Calculated properties

With DD-r2SCANH with spin-orbit coupling, we obtain for AgInSnS4 [Imma, No. 74] a smallest vertical gap relative to the band gap E_g, both from DD-r2SCANH of 0.11 eV. Calculations on Pt [Fm-3m] with r2SCAN+rVV10 yield a G of 55 GPa and an elastic modulus (E) of 155 GPa. In experiments on it, the shear modulus is 61 GPa (fcc) and the Young's modulus is 170 GPa (fcc). Calculations on Ag2HgSiTe4 [I-42m, No. 121] with r2SCAN+rVV10 yield a formation energy per atom of -0.1 eV atom⁻¹. With DFT-r2SCAN, we obtain for a (011)-oriented surface of SrMg4Ag [Cmcm, No. 63] a γ_surf of 0.7 J m-2. With r2SCAN+rVV10, we obtain for rutile SnO2 [P42/mnm] (face: (3 0 1)) an area fraction of {301} facets in the Wulff shape of 7 %. With DFT-r2SCAN, we obtain for Fe3CoAl4 [P4/mmm] a G of 99 GPa and an elastic modulus (E) of 242 GPa. With DFT-r2SCAN, we obtain for a neutral vacant gallium site (Vac_Ga) in defect chalcopyrite zinc gallium selenide [I-4, No. 82] (Ga-rich limit) a ΔE_f of 3.5 eV. Calculations on a (011)-oriented surface of RbTb2Ag3Te5 [Cmcm, No. 63] with r2SCAN+rVV10 yield a γ_surf of 0.5 J m-2. Calculations on interstitial Cu in Mg3ZnO4 [Cm] with the study of a defect in DD-RSH-CAM (with r2SCAN's lattice and size correction) yield a DD-RSH-CAM donor ionization energy of 0.47 eV, an E_A − E_VBM of the defect (DD-RSH-CAM) of 5.95 eV and a deepest defect level from the nearest band edge (DD-RSH-CAM) of 3.00 eV. With DFT-r2SCAN, we obtain for MgHgSi2P4 [I-4, No. 82] (remark: no self-trapped carrier was found) a STH binding energy of 0.00 eV. Calculations on tetragonal Na2ZnSnS4 with DFT-r2SCAN yield an electronic contribution to the dielectric constant from r2SCAN of 4.33. Calculations on a (103)-oriented surface of ScZr2N3 [Immm, No. 71] with DFT-PBEsol yield a work function of 2.3 eV. With DFT-r2SCAN, we obtain for a (311)-oriented surface of La5Ru2 [C2/c, No. 15] a γ_surf of 0.8 J m-2. With DFT-r2SCAN, we obtain for YTaRu2 [Fm-3m, No. 225] an elongation ratio of the Wulff shape of 1, a flatness of the Wulff construction of 1, a Wulff-shape surface energy Σγ_hkl A_hkl/ΣA_hkl of 1.932 J m-2, a ΔE_f (5 nm particle) of -0.104 eV atom⁻¹ and a sphericity (Wulff construction) of 0.94. Calculations on Ga2SbP [I-42d, No. 122] with DFT-r2SCAN yield a magnetic moment per atom of 0.0 Bohr magnetons per atom. With DFT-r2SCAN, we obtain for Mg4Mo2O9 [P-3c1, No. 165] a volume per atom of 10 A^3/atom. Calculations on a (211)-oriented surface of Ti3Si2 [P4/mbm, No. 127] with BEEF-vdW, on RPBE's structures yield a H adsorption energy (BEEF-vdW) of -1.14 eV. Calculations on InTe3 [Cmcm, No. 63] with r2SCAN+rVV10 yield a ΔE for the lowest-energy site swap of two unlike atoms of 0.58 eV. Calculations on LuMoO4 [P2/c, No. 13] with DFT-r2SCAN yield an incompressibility of 180 GPa. With r2SCAN+rVV10, we obtain for CsCl2F [R3m] a formation energy per atom of -1.6 eV atom⁻¹. With DFT-r2SCAN, we obtain for PrZnGe [P6_3/mmc, No. 194] (remark: 4f moments left out) a magnetic moment per atom of 0.0 Bohr magnetons per atom. With NEVPT2, we obtain for CuMg30AlO32 [P4/mmm, No. 123] a Ni²⁺ ³A_2 → ³T_2 transition energy of 1.156 eV, a ³T1(F) crystal-field transition energy of divalent nickel of 2.00 eV and a Ni(II) ³T1(P) d–d band energy of 3.54 eV. With DD-r2SCANH with spin-orbit coupling, we obtain for chalcopyrite silver aluminum telluride a smallest vertical gap relative to the band gap E_g, both from DD-r2SCANH of 0.00 eV. Calculations on Ag2PbHgTeSe3 [Cm, No. 8] with r2SCAN+rVV10 yield a volume per atom of 30 A^3/atom. Calculations on Mg3Cd2Se5 [I-4m2, No. 119] with r2SCAN+rVV10 yield a formation energy per atom of -1.2 eV atom⁻¹. Calculations on Gd3Ni7B2 [P6_3/mmc, No. 194] with DFT-r2SCAN yield a volume per atom of 13 A^3/atom. With DFT-HSE06, we obtain for rhombohedral Bi2Te3 [R-3m] a computed direct gap E_g^dir of 0.91 eV. As measured, Bi2Te3 (R-3m) has a smallest direct gap of 0.18 eV. With DFT-r2SCAN, we obtain for Hf5Ge3N [P6_3/mcm, No. 193] (non-spin-polarized) a formation energy per atom of -1.1 eV atom⁻¹. Calculations on InGa3N4 [Cm, No. 8] with DD-RSH-CAM with spin-orbit coupling yield a computed difference between the lowest direct and fundamental band gaps (E_dir − E_g) in DD-RSH-CAM of 0.00 eV. Calculations on Sc2Mo3Ge4 [Pnma, No. 62] with DFT-r2SCAN yield a G of 92 GPa and an elastic modulus (E) of 233 GPa. Calculations on a (101)-oriented surface of SrSc2Te4 [Pnma, No. 62] with r2SCAN+rVV10 yield a γ_surf of 0.7 J m-2. Calculations on a (410)-oriented surface of YPd4Si2 [Pnma, No. 62] with DFT-r2SCAN yield a r2SCAN-calculated energy of nondissociative adsorption of N2 of -0.41 eV.